First-principles data

Within r2SCAN+rVV10, Y7IrSe5 (space group Cmc21) is found to have a N(EF) including spin-orbit coupling of 0.40 per eV per atom. Within r2SCAN meta-GGA, Ac2Mn2As2O3 (space group I4/mmm) is found to have a N(EF) including spin-orbit coupling of 0.22 per eV per atom. Within r2SCAN+rVV10, Ce3TiSb5 (space group P63/mcm) is found to have a N(EF) including spin-orbit coupling of 0.53 per eV per atom. La3AuAl3 (space group #12) was studied in r2SCAN meta-GGA, where its N(EF) including spin-orbit coupling equals 0.69 per eV per atom. Within r2SCAN meta-GGA, LiAu5 (space group Cmmm) is found to have a N(EF) including spin-orbit coupling of 0.25 per eV per atom. WSi (space group P213) was studied in r2SCAN meta-GGA, where its N(EF) including spin-orbit coupling equals 0.53 per eV per atom and its atomization energy per atom with SOC equals 6.27 eV/atom. BaAgZnSn2 (space group I-4m2) was studied in r2SCAN meta-GGA, where its N(EF) including spin-orbit coupling equals 0.31 per eV per atom. GdPt2Ge2 (space group P4/nmm) was studied in r2SCAN meta-GGA, where its N(EF) including spin-orbit coupling equals 0.49 per eV per atom. Within r2SCAN+rVV10, RhSnS4 (space group C2/m) is found to have a N(EF) including spin-orbit coupling of 0.65 per eV per atom. Within r2SCAN meta-GGA, HfNbSi (space group I4/mmm) is found to have a N(EF) including spin-orbit coupling of 0.46 per eV per atom and an atomization energy per atom with SOC of 6.42 eV/atom. Within r2SCAN meta-GGA, NiPtGa (space group C2/m) is found to have a N(EF) including spin-orbit coupling of 0.40 per eV per atom. Ba3SrSb2 (space group Immm) was studied in r2SCAN+rVV10, where its N(EF) including spin-orbit coupling equals 0.51 per eV per atom. Within r2SCAN meta-GGA, TaBe3 (space group #166) is found to have a N(EF) including spin-orbit coupling of 0.26 per eV per atom and an atomization energy per atom with SOC of 4.99 eV/atom. MgRh2Pt (space group #74) was studied in r2SCAN meta-GGA, where its N(EF) including spin-orbit coupling equals 0.75 per eV per atom and its atomization energy per atom with SOC equals 4.73 eV/atom. Y6Rh2AsTe3 (space group C2/m) was studied in r2SCAN+rVV10, where its N(EF) including spin-orbit coupling equals 0.56 per eV per atom. La4Ir2Au (space group R-3m) was studied in r2SCAN+rVV10, where its N(EF) including spin-orbit coupling equals 0.80 per eV per atom.